Fr5BrClI3 (#2), P1 atomic arrangement with 42% mixed pairs by r2SCAN meta-GGA => energy relative to the Cm ordering with 37% unlike pairs 1.050 meV/atom